Computed values

formula, space group, system, method, remark, result
YRu6As4, "P-6m2, #187", "lead-on-arsenic substitution (Pb(As)) (9-fold site), 1-in-12 replacement", DFT (LDA), -, density of states within about 0.4 eV of the Fermi energy 0.647 states/eV per atom
NbPd9Al2, "P4/mmm, #123", -, DFT-HSE06, -, density of states within about 0.4 eV of the Fermi energy 0.277 states/eV per atom
Fe2AlSi, "P4/mmm, #123", -, r2SCAN+rVV10, -, density of states within about 0.4 eV of the Fermi energy 0.814 states/eV per atom
SrPt6Ga4, "P-6m2, #187", -, rVV10, -, density of states within about 0.4 eV of the Fermi energy 0.366 states/eV per atom
Sr2ScRuO6, "R-3, #148", "neutral missing strontium atom (v(Sr)), 30-atom host supercell", DFT-PBEsol, "not the ground state; doubtful: the moment doesn't fit the electron count, so bands are partly filled on this k-mesh", density of states within about 0.4 eV of the Fermi energy 0.356 states/eV per atom; spin polarisation of the electronic states near the Fermi level 16.57 %; net spin magnetic moment per cell 3.209 μB; maximum spin magnetic moment on a single atom 1.333 μB
Hf2ZrIr9, "P4/mmm, #123", "palladium-on-iridium substitution (Pd(Ir)) (site 3 of 4), 11.1% Pd substitution", DFT (LDA), -, density of states within about 0.4 eV of the Fermi energy 0.717 states/eV per atom
Pt7Pd, "Fm-3m, #225", "aluminum-on-platinum substitution (Al(Pt)) (next to 12 Pt), 1-in-28 replacement", DFT-PBEsol, -, density of states within about 0.4 eV of the Fermi energy 1.370 states/eV per atom
LaRhNiSnSb, "Cmme, #67", "germanium-on-antimony substitution (Ge(Sb)), 1-in-6 replacement", DFT-HSE06, -, density of states within about 0.4 eV of the Fermi energy 0.427 states/eV per atom
Ca2ZrPd9, P4/mmm, "neutral Ca vacancy, 24-atom cell", DFT (LDA), -, density of states within about 0.4 eV of the Fermi energy 0.819 states/eV per atom
YNi2Al3, "P6/mmm, #191", -, r2SCAN+rVV10, -, density of states within about 0.4 eV of the Fermi energy 0.429 states/eV per atom
NiAgCu4Al2, "R3m, #160", "neutral aluminum on the copper site (Al(Cu)) (next to 3 Ag, 6 Al, 2 Cu and 3 Ni), 32-atom host supercell", DFT-HSE06, -, density of states within about 0.4 eV of the Fermi energy 0.239 states/eV per atom
FeCoNiAl, "F-43m, #216", "neutral missing cobalt atom (v(Co)), 32-atom host supercell", rMS-RPBEl, -, density of states within about 0.4 eV of the Fermi energy 0.703 states/eV per atom; spin polarisation of the electronic states near the Fermi level -54.59 %; maximum spin magnetic moment on a single atom 3.017 μB
Y4ScS5, "I4/mmm, #139", "neutral missing sulfur atom (v(S)) (next to 1 Sc and 5 Y), 50-atom host supercell", r2SCAN+SOC, -, density of states within about 0.4 eV of the Fermi energy 0.464 states/eV per atom
CoPdP, "P4/nmm, #129", -, AM05, -, density of states within about 0.4 eV of the Fermi energy 0.304 states/eV per atom
Pd5Cu2Sb, Fmmm, -, OFR2, -, density of states within about 0.4 eV of the Fermi energy 0.550 states/eV per atom
Fe4Pt3Ni7, P4/mmm, -, DFT-HSE06, doubtful: it relaxed to a cell whose proportions differ from the given one's by over 8%, density of states within about 0.4 eV of the Fermi energy 0.332 states/eV per atom; spin polarisation of the electronic states near the Fermi level -30.51 %; maximum spin magnetic moment on a single atom 3.460 μB
BaRh6Ge4, "P-6m2, #187", "neutral missing germanium atom (v(Ge)) (9-fold site), 33-atom host supercell", DFT-r2SCAN, -, density of states within about 0.4 eV of the Fermi energy 0.605 states/eV per atom
Pd12NiSn3, "P4/mmm, #123", "neutral interstitial nitrogen atom (N(i)), 32-atom host supercell", DFT-PBEsol, -, density of states within about 0.4 eV of the Fermi energy 0.707 states/eV per atom
TaVMn2Ir2Al2, "P-4m2, #115", -, MS-PBEl, -, density of states within about 0.4 eV of the Fermi energy 0.142 states/eV per atom
MgTiTa, P4/nmm, "Mo substituting for Ta, 1 in 8", DFT-HSE06, -, density of states within about 0.4 eV of the Fermi energy 0.637 states/eV per atom
HfPd9Bi2, "P4/mmm, #123", "neutral interstitial nitrogen atom (N(i)), 24-atom host supercell", optB88-vdW, -, density of states within about 0.4 eV of the Fermi energy 0.514 states/eV per atom
Pt7Ag5, "P2/m, #10", -, TM, -, density of states within about 0.4 eV of the Fermi energy 0.845 states/eV per atom
Y3In4, "R-3, #148", "cadmium-on-indium substitution (Cd(In)) (8-fold site), 1-in-16 replacement", DFT-PBEsol, -, density of states within about 0.4 eV of the Fermi energy 0.633 states/eV per atom
Sr3Sn4Sb, "I4/mcm, #140", "neutral antimony on the tin site (Sb(Sn)), 32-atom host supercell", DFT-r2SCAN, -, density of states within about 0.4 eV of the Fermi energy 0.423 states/eV per atom
4Hb-tantalum disulphide, -, -, r2SCAN+rVV10+SOC, -, density of states within about 0.4 eV of the Fermi energy 0.499 states/eV per atom
IrAl2O6, "P4_2/mnm, #136", "neutral aluminum on the iridium site (Al(Ir)), 36-atom host supercell", DFT-HSE06, -, density of states within about 0.4 eV of the Fermi energy 0.183 states/eV per atom
La2Ni3RhGe4, "C222, #21", "aluminum-on-germanium substitution (Al(Ge)) (site 1 of 3), 1-in-12 replacement", DFT-HSE06, -, density of states within about 0.4 eV of the Fermi energy 0.457 states/eV per atom
La6IrCoPt2, "R3, #146", "yttrium-on-lanthanum substitution (Y(La)) (site 2 of 2), 1-in-24 replacement", SG4, -, density of states within about 0.4 eV of the Fermi energy 0.762 states/eV per atom
ScCu5Ga7, Cm, "Zn substituting for Ga (next to 4 Cu, 9 Ga and 1 Sc), 1 in 14", DFT-r2SCAN, -, density of states within about 0.4 eV of the Fermi energy 0.243 states/eV per atom
Pt2Pd5Al, "Pbam, #55", "neutral missing platinum atom (v(Pt)), 32-atom host supercell", DFT-r2SCAN, -, density of states within about 0.4 eV of the Fermi energy 0.963 states/eV per atom
BaNi4Au8, "I4/mmm, #139", "neutral interstitial oxygen atom (O(i)), 26-atom host supercell", DFT-r2SCAN, -, density of states within about 0.4 eV of the Fermi energy 0.799 states/eV per atom
Cu3Au-type Sc3In, -, "neutral missing indium atom (v(In)), 32-atom host supercell", rev-vdW-DF2, -, density of states within about 0.4 eV of the Fermi energy 1.568 states/eV per atom